{"formula": "a free-standing (101) film of 6 cation layers cut from rutile (P42/mnm) TiO2", "case": "2×1 cell, with 2 HF taken up on each face per 50 Å² cell", "xc": "LDA on r2SCAN+rVV10 geometries", "remark": "not checked against measurements; these methods wrongly put other TiO2 phases below rutile", "energy relative to the bulk rutile (P42/mnm) phase and free HF at 0 K [meV per cation]": -4.0}